Calculated properties

monoclinic Y<sub>5</sub>ScSb<sub>6</sub> (C2/m), neutral yttrium-site vacancy (V<sub>Y</sub>) (site 1 of 3), 36-atom supercell by DFT-PBEsol => N(E) within ~0.4 eV of E<sub>F</sub> 0.297 states/eV per atom
rhombohedral Pt<sub>2</sub>PdNi<sub>4</sub> (R3m), aluminum incorporated on the nickel sublattice (Al<sub>Ni</sub>) (next to 9 Ni and 3 Pd), dopant: Al, 25% by DFT-r2SCAN => N(E) within ~0.4 eV of E<sub>F</sub> 0.741 states/eV per atom, degree of spin polarisation around E<sub>F</sub> -38.16 %, net spin magnetisation per cell 2.777 μB, maximum atom-resolved spin moment 1.028 μB
corundum-type titanium(III) oxide, chromium incorporated on the titanium sublattice (Cr<sub>Ti</sub>), dopant: Cr, 12.5% by r2SCAN+rVV10 (remark: doubtful: the cells may be in different spin or electronic states, so their differences needn't come from the stated change) => N(E) within ~0.4 eV of E<sub>F</sub> 0.431 states/eV per atom
trigonal TaNb<sub>2</sub>WCo<sub>8</sub> (P3m1) by r2SCAN+rVV10 => N(E) within ~0.4 eV of E<sub>F</sub> 1.392 states/eV per atom